crystal; symmetry; method; result
Hf6Ge2B; P-62m; r²SCAN; "unscreened plasma energy of free electrons 3.21 eV; least unscreened plasma energy over polarisations 2.18 eV; lowest plasmon 18.55 eV; sunlight absorbed by an opaque piece 47 %; daylight through a 10 nm film 19 %; width of hyperbolic range 0.00 eV"
PdAu3I8; C2/m; r2SCAN+rVV10; "nearest neighbours (Pd–I) 2.61 Å; nearest neighbours (Au–I) 2.73 Å"
As₆Pt₄Sr; C2/c, monoclinic; r2SCAN shifted to the HSE06 gap; "refractive index at long wavelengths 4.41; electronic permittivity 19.4; refractive index at 589 nm 4.91; birefringence at long wavelengths 0.209; birefringence at 589 nm 0.366; onset of direct absorption at 1 per μm 0.75 eV"
Sr2AlSi; P21/m; r²SCAN; resistivity times mean free path along worst axis 72.0 ×10⁻¹⁶ Ω m²
Ag₂GaLaSn; P4/nmm, tetragonal; r²SCAN; "electrons per atom (filled shells, Ga 4s) 1.3; band centre from the Fermi level (filled shells, Ga 4s) -6.34 eV; electrons per atom (filled shells, Ga 4p) 2.3; band centre from the Fermi level (filled shells, Ga 4p) -2.64 eV; electrons per atom (filled shells, Sn 5s) 1.5; band centre from the Fermi level (filled shells, Sn 5s) -7.62 eV"
RhPd2Cu5; I4/mmm; r²SCAN; bulk modulus 178 GPa
SnGe2O6; C2/c; r²SCAN; "electron density of states mass 0.35 m_e; effective density of conduction states at 300 K 5.1e+18 per cm³; distance to the next conduction band 2.98 eV; hole mass 3.7 m_e; hole density of states mass 4.4 m_e; effective density of valence states at 300 K 2.4e+20 per cm³"
C₁₁H₁₆Cl₃N₃OV; P2₁, monoclinic; r2SCAN+rVV10; energy of formation -0.4 eV per atom
F₃InK; C2/m, monoclinic; r²SCAN; distance to the next valence band 2.68 eV
Co3Cr4(PO4)6; P-1; r2SCAN+U; "elastic constant (C44) 86.6 GPa; elastic constant (C55) 62.1 GPa; elastic constant (C66) 62.3 GPa; elastic constant (C14) -14.7 GPa; elastic constant (C15) -13.3 GPa; elastic constant (C16) -1.1 GPa"
Cs₂Cu₂I₆Sr; C2/m, monoclinic; r2SCAN+rVV10; volume 42 Å³ per atom
Cl₄Cs₂I₂Sn; I4/mmm, tetragonal; r2SCAN+rVV10 shifted to the HSE06 gap; "calculated onset above band gap 0.37 eV; onset of direct absorption at 10 per μm 3.44 eV; direct absorption at 589 nm 0.00 per μm; efficiency of an ideal solar cell 0.5 μm thick by direct absorption 9.9 %"
CoSb₃Zr₅; P6₃/mcm, hexagonal; r2SCAN + spin-orbit coupling; "orbital moments (spins along c, Co) 0.062 μB; orbital moments (spins along a, Co) 0.055 μB"
CuAg2Au6; C2/m; r²SCAN; "reflectance (450 nm) 47 %; reflectance (550 nm) 65 %; reflectance (633 nm) 85 %; reflectance (650 nm) 88 %"
AlOPYb; Pmc2₁, orthorhombic; r²SCAN; calculated band gap 0.2 eV
LiO₆Sr₂Tc; P2₁/c, monoclinic; HSE06; calculated band gap 2.3 eV
BaGa2Ge2; Cmcm; r²SCAN; "plasma frequency 2.15 eV; rms Fermi velocity 6.20 ×10⁵ m/s; resistivity times mean free path 69.8 ×10⁻¹⁶ Ω m²; lowest plasma frequency 1.69 eV; highest plasma frequency 2.46 eV; resistivity times mean free path along best axis 58.2 ×10⁻¹⁶ Ω m²"
Cm₃CoAl₃Ge₂; P6̄2m, hexagonal; r²SCAN; "permittivity at 633 nm (ε1) 10; permittivity at 633 nm (ε2) 27"
Ir₄Mg₃W; P4/mmm, tetragonal; r²SCAN; "wavelength (dip in reflectance) 610 nm; reflectance (dip in reflectance) 50 %"
ZnGeO₃ (zinc metagermanate); Amm2, orthorhombic; r²SCAN; "electrons per atom (filled shells, Zn 3d) 9.9; band centre from the valence band top (filled shells, Zn 3d) -4.47 eV; electrons per atom (filled shells, Ge 4s) 0.5; band centre from the valence band top (filled shells, Ge 4s) -8.28 eV; electrons per atom (filled shells, Ge 4p) 1.0; band centre from the valence band top (filled shells, Ge 4p) -4.99 eV"
B₂Ca₃PdPt₆; R3̄m, rhombohedral; r²SCAN; "elastic constant (C11) 266 GPa; elastic constant (C12) 99.7 GPa; elastic constant (C13) 84.0 GPa; elastic constant (C33) 258 GPa; elastic constant (C44) 45.7 GPa; elastic constant (C14) 7.9 GPa"
Ba₂NbO₆Ti; Fm3̄m, cubic; r2SCAN+U; "electrons per atom (filled shells, Ba 5p) 5.9; band centre from the valence band top (filled shells, Ba 5p) -13.38 eV; electrons per atom (filled shells, Ti 3d) 2.1; band centre from the valence band top (filled shells, Ti 3d) -4.77 eV; electrons per atom (filled shells, Nb 4d) 2.7; band centre from the valence band top (filled shells, Nb 4d) -5.85 eV"
Br₄H₂Se₂; P1, triclinic; r2SCAN+rVV10 shifted to the HSE06 gap; "refractive index at 589 nm (at 32° from c) 2.13; refractive index at 589 nm (at 49° from a) 2.63; refractive index at 589 nm (at 33° from b) 3.39"
BaBr₆HgNp; P312, trigonal; r2SCAN+rVV10; "mean Bader basin volume (Ba) 29.4 Å³; mean Bader basin volume (Hg) 42.6 Å³; mean Bader basin volume (Np) 19.7 Å³; mean Bader basin volume (Br) 42.2 Å³"
ordered Ba₀.₇₅Sr₀.₂₅Mg₂; P3m1, trigonal; r²SCAN; "states at the Fermi level per eV per atom of its element (Ba 5d) 1.31; states at the Fermi level per eV per atom of its element (Sr 4d) 1.07"
ZnTeO3; Pbca; r²SCAN; "electron mass (along b) 1.6 m_e; electron mass (along a) 1.7 m_e; electron mass (along c) 1.9 m_e"
MgRh₂Sc₄; R3̄m, rhombohedral; r²SCAN; "colour CIELAB (L*) 69; colour CIELAB (a*) 6; colour CIELAB (b*) -3; colour CIELAB (C*) 6"
CsK2GaBr4; Cmcm; HSE06; "calculated least direct gap 3.73 eV; calculated band gap with spin-orbit coupling 3.68 eV"
F₆KSrTi; Imma, orthorhombic; r2SCAN+U shifted to the HSE06 gap; "refractive index at 589 nm (along a) 1.43; refractive index at 589 nm (along b) 1.47; refractive index at 589 nm (along c) 1.47"
Mn4Pd5Pt; C2/m; r²SCAN; "plasma frequency 3.25 eV; rms Fermi velocity 4.20 ×10⁵ m/s; resistivity times mean free path 22.8 ×10⁻¹⁶ Ω m²; lowest plasma frequency 2.70 eV; highest plasma frequency 3.69 eV; resistivity times mean free path along best axis 19.3 ×10⁻¹⁶ Ω m²"
Au₆CaLa₂; P6/mmm, hexagonal; r²SCAN; "shear modulus 11.8 GPa; Young's modulus 33.7 GPa; Poisson ratio 0.43; density 11.6 g/cm³; hydrostatic bulk modulus 66.8 GPa; universal anisotropy index 4.2"
Fr2YCuCl6; Fm-3m; r2SCAN+rVV10; energy of formation -2.2 eV per atom